DFT results

| Crystal | Symmetry | System | Method | Remark | Result |
|---|---|---|---|---|---|
| Hf2SnS4Se2 | P-3m1 | Te_Se center, 1 out of 8 | MACE-MPA-0 (machine-learned potential) | doubtful: it includes the strain energy of another functional's geometry | substitutional energy 0.51 eV |
| NbW | Amm2 | (010) surface, 9.6 Å film | HSE | doubtful: it includes the strain energy of another functional's geometry | γ_surf 3.50 J m⁻² |
| TiHf5Zr3 | P-62m | - | OFR2 | - | average volume per atom 21.3 Å3/atom |
| ordered Sn0.25Si0.25Ge0.5 | P3m1 | Si_Ge[0] center (site 4 of 4), 32-atom simulation cell | HSEsol | - | density of states N(E) averaged over approximately EF ± 0.4 eV 0.140 states/eV per atom |
| Nb6CP2 | C2/m | V_Nb[0] center (14-fold site), relative to the pure elements, supercell of 27 atoms | GGA-PBEsol | - | formation enthalpy 3.57 eV |
| PdAl | P213 | - | DFT-LDA | - | density of states N(E) averaged over approximately EF ± 0.4 eV 0.272 states/eV per atom |
| IrCuAl2 | Fm-3m | Ir_Cu[0] center, 32-atom simulation cell | r²SCAN | - | density of states N(E) averaged over approximately EF ± 0.4 eV 0.310 states/eV per atom |
| SrAu3Ge | C2/m | neutral Sr interstitial, 30-atom cell, from the pure elements | vdW-DF3-opt1 | doubtful: it includes the strain energy of another functional's geometry | formation enthalpy -0.20 eV |